First-principles data

transition-state theory with Eckart tunneling on ωB97M-V//ωB97X-D3(BJ) predicts that the protolytic elimination of HBr from Ti(NH2)2Br2 + NH3 to form Ti(NH2)3Br in the gas phase (remark: this method missed its lab check on rates) has a log10 of the fraction of collisions leading to reaction at 100 °C (high-pressure limit) of -12.2, a log10 of the fraction of collisions leading to reaction at 200 °C (high-pressure limit) of -10.5, a log10 of the fraction of collisions leading to reaction at 300 °C (high-pressure limit) of -9.5 and a log10 of the fraction of collisions leading to reaction at 400 °C (high-pressure limit) of -8.7.
PBEsol predicts that the band of the bend of OH bonded to Si (mixed with the Si-O stretch of OH bonded to Si; motion of the slab's own bonds; the 3rd highest in wavenumber of 3 such; 2 modes per cell) at the reacting site before the step Hf-O-H* + TiCl4 → Hf-O-TiCl3* + HCl (earlier: HfCl4 binds at O-H and loses Cl as HCl, then H2O replaces the grafted group's Cl with OH, releasing HCl (three times)) on α-cristobalite SiO2(101) surface with 4.9 single silanol groups per nm² (supercell cross-section 1.6 nm²) (remark: not checked against measurements) has an infrared intensity per cell for polarization perpendicular to the surface of 71 km/mol.
harmonic transition-state theory on r2SCAN+rVV10//rev-vdW-DF2 predicts that CH3C(CH2)CH3(a) → CH3C(CH2)CH2(a) + H(a) on the Al-terminated (10-11) face of Ni2Al3 (remark: the same calculation in rev-vdW-DF2 missed its lab check on barriers) has a log10 kf(200 °C) in s⁻¹ of 1.0, a log10 kf(300 °C) in s⁻¹ of 3.1, a log10 kf(400 °C) in s⁻¹ of 4.6, a log10 of the reverse reaction rate per site in s⁻¹ at unit coverages and 300 °C of 1.4 and a log10 of the reaction probability per gas-surface collision at 300 °C of -1.1.
HSE06-D3//r2SCAN+rVV10 gives Si2Cl6 on clean GaAs(110) (molecular adsorption, coverage 0.74 nm⁻²) (remark: the same calculation in r2SCAN+rVV10 missed its lab check; at best metastable, as a reacted form is lower in r2SCAN+rVV10) an adsorption energy, negative when adsorption is favourable of -0.90 eV.
HSE06 predicts that HfO2:La (tetragonal P42/nmc, 6.25 cat.% La, compensating V_O at 1.56% of O sites, dopants sequentially filling adjacent cation planes ⊥ polar-phase c axis) (Hf30La2O63 periodic cell, no epitaxial constraint, relaxed lattice) (remark: not checked against measurements; the tetragonal cell is distorted, and is tetragonal only on average) has a theoretical band gap Eg (counting any defect levels) of 5.91 eV.
r2SCAN+rVV10 on r2SCAN geometries predicts that the recoil ejection of SiF from the surface of β-Si3N4(0001) with 6.0 NH2 and 6.0 NH per nm², then modified (NH2 replaced by F: 0.7 per nm²) (center-of-mass impulse on SiF along the outward normal, with its Si atom 2.32 Å below the highest atom and 3 Si-N bonds to the substrate, cell area 1.50 nm², T = 0 K) (remark: not checked against measurements) has a single-point removal energy of neutral SiF with no geometry optimization of 13.41 eV.
LAK ΔSCF on r2SCAN geometries gives a Zn atom (neighbours O at 1.91, 2.03 and 2.05 Å; H at 1.66 Å; nearest metal Zn at 2.55 Å; 1.66 Å from the defect) at an O vacancy holding two H (charge 0; as two H on metals; the missing O was bonded to 1 Ga and 3 Zn; nearest metals Ga at 1.7 Å, Zn at 2.2 Å, Zn at 2.4 Å, Zn at 2.5 Å and Zn at 3.3 Å) in amorphous Ga-Zn oxide (Ga:Zn = 1:2) (remark: not checked against measurements; a learned potential made the glass; includes a lasting rearrangement of the glass) a core-electron binding energy shift ΔCEBE of Zn 2p from the Zn mean in the defect-free film of 0.30 eV.
r2SCAN predicts that a W interstitial (W_i) in Al3GaP4 (space group P-43m, cubic) (ordered alloy) (remark: the spin is unsure; a lower state may be missing) has a number of unpaired spins in charge state +3 of 3, a number of unpaired spins in charge state +2 of 2, a number of unpaired spins in charge state +1 of 1, a number of unpaired spins in charge state 0 of 0.0, a W local moment for q = +3 (PAW sphere) of 1.97 Bohr magnetons and a W local moment for q = +2 (PAW sphere) of 1.33 Bohr magnetons.
r2SCAN with a full core hole gives an O atom (neighbours Ga at 1.78 Å (which has 4 O), Ga at 1.79 Å (4 O); 3.12 Å from the defect) at an O vacancy (charge +2; the missing O was bonded to 2 In and 1 Ga; nearest metals In at 2.2 Å, In at 2.3 Å, Ga at 2.8 Å, Ga at 3.3 Å and Ga at 3.5 Å) in amorphous oxide of In and Ga in the atomic ratio 1:2 (remark: such values missed their lab check; a learned potential made the glass; includes a lasting rearrangement of the glass) a ΔE_onset (O K-edge XAS, relative to the same atom without the defect) of -1.54 eV and an O K-edge XAS centroid shift vs. the same atom in the defect-free structure of -0.35 eV.
PBEsol + non-self-consistent spin-orbit coupling on rescaled r2SCAN geometries gives an isolated [100] wire in vacuum, 0.42 nm in diameter, of AlNb3 (space group Pm-3n, cubic) (wire stoichiometry AlNb3, 4 atoms in the 1D unit cell, temperature 300 K, axial current flow) (remark: not checked against measurements; gapped, so only thermal carriers conduct and the value is very unsure) a conductance in the ballistic limit of 0.0013 G₀, a specific ballistic conductance Gb/A of 0.0007 ×10¹⁵ S/m², a ratio of ballistic conductance per cross-sectional area to that of the bulk of 0.0008 and a ratio of electrical conductivity to that of the bulk for a common constant relaxation time of 0.0005.
PBEsol on HSE06 geometries predicts that a Na interstitial paired with Pt at a substitutional site (Na_i–Pt_Si) in Si (charge 0, spin 1/2, about C1 symmetry, nucleus: Si with 1 Pt at 2.33 Å and 3 Si at 2.33 to 2.38 Å, 2.33 Å from the atom with the most spin) (remark: the ground state is unsure; the isotropic part lacks core polarization) has a ²⁹Si isotropic hyperfine coupling constant of -30.2 MHz and a ²⁹Si anisotropic hyperfine parameter b (with A∥ = a + 2b) of -12.4 MHz.
PBEsol predicts that Al2SSe2 monolayer, α-In2Se3 structure, sulfur-aluminum-selenium-aluminum-selenium from the bottom (initialized polar with the tetrahedrally coordinated metal underneath the octahedrally coordinated one, then relaxed) (remark: not checked against measurements; another form is lower than the polar one) has an E_VBM − E_vac (top side) of -6.281 eV and an E_CBM − E_vac (top side) of -5.155 eV.
r2SCAN predicts that a Zn atom (bonded to 4 O; 3.99 Å from the defect) at an O vacancy holding two H (charge +2; as one H on metal and a hydroxyl; the missing O was bonded to 2 In and 1 Zn; nearest metals Zn at 1.9 Å, In at 2.0 Å, In at 2.0 Å, In at 3.2 Å and Zn at 3.9 Å) in amorphous oxide of In and Zn in the atomic ratio 1:2 (remark: such values missed their lab check; a learned potential made the glass) has a QCC C_Q for Zn-67 of 20.7 MHz and an electric-field-gradient (EFG) asymmetry η of 0.65.
rev-vdW-DF2 predicts that a single Sn adatom on bare β-Mo2N(001) (remark: the same calculation in r2SCAN+rVV10 missed its lab check on metal adatoms) has an atomic adsorption energy with respect to the isolated atom (negative means binding) of -4.320 eV.
DD-r2SCAN gives Ta on Hf's site next to Y on Hf's site in HfO2 (space group Pca21) (in its lowest form at each charge) (remark: not checked against measurements) a (0/−) acceptor level above the valence band of 5.20 eV, a pressure coefficient of the (0/-1) transition level relative to the valence band maximum of 16 meV/GPa and a pressure coefficient of the (0/-1) transition level relative to the conduction band, as depth below the CBM of -5 meV/GPa.
PBEsol predicts that Cl diffusion along the Σ7 (321)[-111] symmetric tilt grain boundary in fcc Cu (remark: the same calculation in r2SCAN missed its lab check) has a migration energy of the substitutional chlorine–copper vacancy complex along [-111] of 1.02 eV and a migration energy of the substitutional chlorine–copper vacancy complex along [1-45] of 1.02 eV.